Computed values

Q: What does PET-OMat-S (machine-learned potential) give for a (100) slab of CsVAs2Te7 (#5) (15.9 Å thick layer)?
A: The surface energy σ is 0.18 J m⁻².

Q: What does PBE give for a (010) slab of ZrPtSi2 (#31) (11.5 Å thick layer)?
A: The surface energy σ is 1.73 J m⁻².

Task: estimate the vdW-DF2 result for a (11-20) slab of MgSnN2 (magnesium tin nitride) (#156) (5.2 Å thick layer) (remark: doubtful: it includes the strain energy of another functional's geometry).
Answer: surface energy σ 1.32 J m⁻²

Q: What does SevenNet-l3i5 (machine-learned potential) give for the (11-20) surface of LiNbO2 (P63/mmc) (4.3 Å film)?
A: The surface energy σ is 1.64 J m⁻².

Task: estimate the CHGNet 0.3.0 (machine-learned potential) result for a (010) slab of FeNiB2 (#38) (8.7 Å thick layer).
Answer: surface energy σ 1.54 J m⁻²

Task: estimate the revPBE result for the (111) surface of Cu2O (Pn-3m) (9.8 Å film) (remark: doubtful: it includes the strain energy of another functional's geometry).
Answer: surface energy σ 0.50 J m⁻²

Task: estimate the PW91 result for the (001) surface of AlNO4 (P21) (7.9 Å film) (remark: doubtful: it includes the strain energy of another functional's geometry).
Answer: surface energy σ -1.22 J m⁻²

Q: What does PBE give for a (001) slab of C11b moly disilicide (11.7 Å thick layer) (remark: doubtful: it includes the strain energy of another functional's geometry)?
A: The surface energy σ is 2.34 J m⁻².

Task: estimate the PBE result for a (100) slab of tetragonal strontium magnesium tungstate (11.1 Å thick layer) (remark: doubtful: it includes the strain energy of another functional's geometry).
Answer: surface energy σ 1.30 J m⁻²

Task: estimate the PBEsol result for a (100) slab of HfNi2Si2 (#139) (3.7 Å thick layer).
Answer: surface energy σ 2.32 J m⁻²

Q: What does r2SCAN give for the (001) surface of MnSe2 (Pa-3) (8.7 Å film) (remark: not the ground state; doubtful: it includes the strain energy of another functional's geometry)?
A: The surface energy σ is -0.03 J m⁻².

Q: What does PET-OMAD-S (machine-learned potential) give for a (11-20) slab of Ti4CN3 (#166) (7.5 Å thick layer)?
A: The surface energy σ is 3.26 J m⁻².

Task: estimate the r2SCAN+D3(BJ)-ATM result for a (11-20) slab of CsKPtCl3Br3 (#160) (15.0 Å thick layer) (remark: doubtful: it includes the strain energy of another functional's geometry).
Answer: surface energy σ 0.16 J m⁻²

Task: estimate the LDA result for a (100) slab of InGa4As5 (#82) (18.2 Å thick layer) (remark: doubtful: it includes the strain energy of another functional's geometry).
Answer: surface energy σ 1.08 J m⁻²

Q: What does r2SCAN+rVV10 give for a (110) slab of zinc blende magnesium monoxide (6.4 Å thick layer) (remark: doubtful: it includes the strain energy of another functional's geometry)?
A: The surface energy σ is 1.70 J m⁻².
When MgO (Fm-3m) is measured, the mean surface energy is 0.957 J/m² (surface free energy, from surface enthalpy and entropy, powder heat capacity calorimetry).

Q: What does r2SCAN give for a (010) slab of Pt2GeSi (#26) (6.0 Å thick layer) (remark: doubtful: it includes the strain energy of another functional's geometry)?
A: The surface energy σ is 1.80 J m⁻².

Task: estimate the PET-OMAD-S (machine-learned potential) result for the (010) surface of Cd3SSeTe (Imm2) (8.9 Å film).
Answer: surface energy σ 0.30 J m⁻²

Task: estimate the r2SCAN result for a (10-10) slab of TaVC2 (#166) (4.4 Å thick layer).
Answer: surface energy σ 3.74 J m⁻²

Task: estimate the MACE-MPA-0 (machine-learned potential) result for a (11-20) slab of YScO3 (yttrium orthoscandate) (#156) (3.5 Å thick layer).
Answer: surface energy σ 1.07 J m⁻²

Q: What does SevenNet-0 (machine-learned potential) give for a (001) slab of ZrTiO4 (zirconium titanate) (#13) (10.2 Å thick layer)?
A: The surface energy σ is 0.93 J m⁻².

Q: What does PET-OMAD-S (machine-learned potential) give for a (010) slab of HfZr3O8 (#71) (3.5 Å thick layer)?
A: The surface energy σ is 1.95 J m⁻².

Task: estimate the rev-vdW-DF2 result for a (010) slab of Ge5C3 (#8) (5.0 Å thick layer) (remark: doubtful: it includes the strain energy of another functional's geometry).
Answer: surface energy σ 0.42 J m⁻²

Q: What does LDA give for a (100) slab of TiNbO4 (#119) (3.9 Å thick layer) (remark: doubtful: it includes the strain energy of another functional's geometry)?
A: The surface energy σ is 0.87 J m⁻².

Q: What does optB88-vdW give for the (100) surface of β-Ga2O3 (C2/m) (11.9 Å film) (remark: doubtful: it includes the strain energy of another functional's geometry)?
A: The surface energy σ is 0.76 J m⁻².

Task: estimate the PET-MAD-S 1.6 (machine-learned potential) result for a (11-20) slab of Hf2Zr2N3 (#160) (4.8 Å thick layer).
Answer: surface energy σ 2.44 J m⁻²

Task: estimate the PBE result for a (010) slab of PtNiSi2 (#26) (17.6 Å thick layer).
Answer: surface energy σ 1.97 J m⁻²

Task: estimate the PBE result for a (0001) slab of hexagonal close-packed zinc metal (16.8 Å thick layer) (remark: doubtful: it includes the strain energy of another functional's geometry).
Answer: surface energy σ 0.35 J m⁻²
As measured, the (0001) surface of Zn (P63/mmc) has a surface energy of 0.575 J/m² (hcp, single crystal, (0001) face, cleavage).

Task: estimate the LDA result for a (100) slab of BaPtSi3 (#107) (4.4 Å thick layer) (remark: doubtful: it includes the strain energy of another functional's geometry).
Answer: surface energy σ 1.17 J m⁻²

Task: estimate the r2SCAN result for a (010) slab of MgPbS2 (#59) (8.5 Å thick layer).
Answer: surface energy σ 0.27 J m⁻²

Task: estimate the PBE result for a (001) slab of Ti2HfCN2 (#71) (13.9 Å thick layer).
Answer: surface energy σ 2.57 J m⁻²

Task: estimate the MS2 result for a (11-20) slab of In4AlP4As (#160) (8.3 Å thick layer) (remark: doubtful: it includes the strain energy of another functional's geometry).
Answer: surface energy σ 0.66 J m⁻²

Task: estimate the r2SCAN result for the (11-20) surface of Cd4HgS5 (R3m) (4.1 Å film).
Answer: surface energy σ 0.35 J m⁻²